r2SCAN gives ZnMgLi2As2 (P-4m2, no. 115) (SL with (m, n) = (2, 2)) a theoretical band gap of 1.52 eV. HSEsol gives 4Hb-TaS2 (+1% (0001) biaxial strain) a theoretical band gap of 0.00 eV. HSEsol predicts that Al3InN2As2 (Cm, no. 8) has a theoretical band gap of 0.00 eV. GW (G0W0 from r2SCAN) predicts that scheelite-type WBaO4 (I41/a, no. 88) has a theoretical band gap of 7.21 eV. HSE06 predicts that zinc-blende SiGe (+2.25% strain along the [110] axis, no transverse cell relaxation) has a theoretical band gap of 1.00 eV. When Si0.5Ge0.5 (alloy, amorphous) is measured, the optical gap is 1.45 eV (film, hydrogenated a-Si,Ge:H, about 50 at.% Ge, glow discharge, Tauc plot). vdW-DF3-opt1 gives CuLi4KO2Se (P4/mmm, no. 123) a theoretical band gap of 1.73 eV. HSE06 gives CrCo2Al (Fm-3m) (-1% biaxial strain in the (001) plane) a theoretical band gap of 0.00 eV. In the lab, unstrained CrCo2Al (L2_1, Fm-3m) shows a band gap of 0 eV (metallic, no gap). LDA (VWN) predicts that AgLiPd2Nb2 (Amm2, no. 38) has a theoretical band gap of 0.00 eV. WC predicts that Al3Cu (Pm-3n, no. 223) has a theoretical band gap of 0.00 eV. r2SCAN predicts that RuZrHfN3 (P3m1, no. 156) has a theoretical band gap of 0.00 eV. HISS predicts that NiCo3Rh2Ti2 (Fmmm, no. 69) (+1.2% strain applied along the [001] axis) has a theoretical band gap of 0.00 eV. PBEsol gives CsAlTe2 (C2/c) a theoretical band gap of 1.98 eV.